Computed values

| compound | system | functional | remark | result |
|---|---|---|---|---|
| amorphous ternary oxide containing gallium and zinc in a mole ratio of 1 to 2 | Ga atom (bonded to 4 O; 3.11 Å from the defect) at an O vacancy (charge +2; the missing O was bonded to 4 Zn; nearest metals Zn at 2.2 Å, Zn at 2.6 Å, Zn at 3.0 Å, Ga at 3.1 Å and Zn at 3.2 Å) | DFT (r2SCAN) | such values missed their lab check; a learned potential made the glass | ⁷¹Ga quadrupole coupling constant (C_Q) 18.5 MHz; electric-field-gradient (EFG) asymmetry η 0.63 |
| amorphous InGaZnO4 of low density (4.75 g/cm³) | Ga atom (bonded to 4 O; 3.87 Å from the defect) at interstitial H (charge -1; as a hydroxyl; nearest metals Zn at 2.3 Å, Ga at 2.3 Å, In at 2.6 Å, In at 2.8 Å and In at 2.8 Å) | HSE06 on r²SCAN geometries | such values missed their lab check; a learned potential made the glass; it may ionize in a larger cell; metals trap two of the electrons, and in HSE06 such forms are almost never as stable as charge +1; includes a lasting rearrangement of the glass | ⁷¹Ga quadrupole coupling constant (C_Q) 23.1 MHz |
| amorphous Ga2O3 | Ga atom (bonded to 4 O; 3.64 Å from the defect) at interstitial H (charge -1; as a hydroxyl; nearest metals Ga at 2.6 Å, Ga at 2.6 Å, Ga at 2.8 Å, Ga at 2.9 Å and Ga at 3.1 Å) | LAK on r²SCAN geometries | such values missed their lab check; a learned potential made the glass; metals trap two of the electrons, and in HSE06 such forms are almost never as stable as charge +1; includes a lasting rearrangement of the glass | ⁷¹Ga quadrupole coupling constant (C_Q) -20.7 MHz |
| amorphous ternary oxide containing gallium and zinc in a mole ratio of 2 to 1 | Ga atom (bonded to 4 O; 4.00 Å from the defect) at an O vacancy (charge 0; the missing O was bonded to 3 Ga; nearest metals Ga at 1.4 Å, Ga at 1.6 Å, Ga at 2.3 Å, Ga at 3.4 Å and Zn at 3.4 Å) | DFT (r2SCAN) | such values missed their lab check; a learned potential made the glass | ⁷¹Ga quadrupole coupling constant (C_Q) -9.4 MHz; electric-field-gradient (EFG) asymmetry η 0.77 |